Computed values

r²SCAN+rVV10//rev-vdW-DF2 run on reaction CH3C(CH)OH* + O* → CH3C(C)OH* + OH* on the Ru(0001) surface (remark: the same calculation in rev-vdW-DF2 missed its lab check) finished: barrier height from the separately adsorbed reactants = 1.49 eV
rev-vdW-DF2 run on reaction MoH* + H* → Mo* + H2* on Mo(110) (remark: this method missed its lab check; only an estimate, as no saddle converged) finished: barrier height from the separately adsorbed reactants = 0.99 eV